Computed values

La4P3F [Cmmm] / r2SCAN+rVV10 / PDOS(EF) of lanthanum 5d orbitals per eV per atom of La 0.61 / PDOS(EF) of lanthanum 4f orbitals per eV per atom of La 0.079 / PDOS(EF) of phosphorus 3p orbitals per eV per atom of P 0.071 / PDOS(EF) of fluorine 2p orbitals per eV per atom of F 0.033
W3MoTe2Se6 [P-6m2] / r2SCAN+rVV10 / volume per atom 21.8 Å³ per atom
rhombohedral Rb2AlPu3O12 [R-3m, no. 166] / r²SCAN / calculated smallest direct band-gap energy Eg,dir 0.97 eV / bandgap calculated with spin–orbit coupling (SOC) 0.62 eV
Co3OF5 [P-1] / r2SCAN+U / Bader volume averaged over Co sites 8.8 Å^3 / Bader volume averaged over O sites 13.1 Å^3 / Bader volume averaged over F sites 12.4 Å^3